Calculations on a slab cut parallel to the (100) plane of Ti2Nb3Ru5 (t_film ≈ 13 Å, surface ∥ parent {211}_cubic) with PBEsol yield a near-Fermi-level density of states (DOS, window half-width ≈ 0.2 eV) of 0.767 states/eV per atom. Calculations on Cd_i (q = 0) in MgCd2SeTe2 (C2, monoclinic) (24-atom simulation cell, with respect to the elemental phases) with MS0 (remark: doubtful: it includes the strain energy of another functional's geometry) yield a formation energy of 2.0 eV. Calculations on a 2D slab of KSnFI2 (P2_1/m, monoclinic) (1L) with r²SCAN+rVV10 yield a cleaving energy of 0.3 J m⁻². With LDA, we obtain for a Sr5SSe4(100) slab (I4/mmm, tetragonal) (8.7 Å slab) a calculated band-gap energy of 1.8 eV.